First-principles data

Sr2HgP2 [Cmc21], Te substituting for P (8-fold site), 1 in 12 by OFR2 -> theoretical width of the largest electronic gap close to E_F 0.541 eV, theoretical HOMO-LUMO energy gap ΔE_HL 0.000 eV
Ru2Mo, (0001) film, t ≈ 13 Å, outermost Ru atoms replaced with Co by PBEsol+SOC -> total magnetic moment per atom 0.3 μB per atom
W2TiMoTe8 [Pmm2] by rVV10 -> N(E) within ~0.4 eV of E_F 0.487 states/eV per atom
GaIrSrO6 [P312, No. 149], (11-20) surface plane, thickness t = 7.7 Å by PBEsol -> N(E) within ~0.2 eV of E_F 0.491 states/eV per atom
CmO2 [Fm-3m, No. 225] by TM (remark: doubtful) -> N(E) within ~0.4 eV of E_F 0.603 states/eV per atom, electron spin polarization in an energy window around E_F 100 %
Cu5AgP [P4/mmm, No. 123], neutral point defect V_Cu (12-fold site), 28 atoms per supercell, pure elements as reference by GAM (remark: doubtful: it includes the strain energy of another functional's geometry) -> formation energy 1.3 eV
ordered AgAlS0.5Se1.5 [C2, No. 5] by r2SCAN -> cell parameter a 12.22 Å, unit-cell parameter b 5.980 Å, lattice constant c 5.874 Å, volumetric mass density 4.734 g cm⁻³, average nearest-neighbor distance 2.382 Å, cell angle beta (conventional cell) 118.3 °
Sc2YS3 [P-3m1, No. 164], neutral point defect H_i, cell size N_atoms = 24 by HISS -> N(E) within ~0.4 eV of E_F 0.383 states/eV per atom
Ta2MnS6 [C2/m, No. 12], sheet, 2 layers thick by r2SCAN+D3(BJ) -> total magnetic moment per atom 0.1 μB per atom
CuPdIrTi [F-43m, No. 216], (110) surface plane, thickness t = 10.7 Å by HSE12s -> E_vac − E_F 4.5 eV
scheelite ZrGeO4, point defect Li_Zr, site fraction 1/8 by PBEsol -> net spin magnetic moment per cell 3 μ_B, maximum atom-resolved spin moment 0.252 μ_B
CrAl [Pnma], neutral Al-on-Cr antisite (next to 10 Al and 4 Cr), 32-atom cell by mBEEF (remark: doubtful: the moment doesn't fit the electron count, so bands are partly filled on this k-mesh) -> net spin magnetic moment per cell 2.457 μ_B, maximum atom-resolved spin moment 2.595 μ_B
Ba2N2At [C2/c, No. 15] by HISS -> N(E) within ~0.2 eV of E_F 0.155 states/eV per atom
HfGeN2O [Cc, No. 9], (010) surface plane, thickness t = 9.3 Å by r2SCAN (remark: doubtful: the cells may differ in a second way, such as a distortion that only some of them made, so their differences needn't come from the stated change) -> theoretical smallest direct gap 2.117 eV
PuOCl [P4/nmm, No. 129] by PBEsol+U -> maximum atom-resolved spin moment 5.093 μ_B
TaHf2SSe5 [P3m1, No. 156], neutral point defect V_Se (site 5 of 5), cell size N_atoms = 36 by r2SCAN+D3(BJ) -> average outward relaxation of the first-neighbor shell around the defect -0.017 Å, maximum atomic displacement in the host lattice 0.031 Å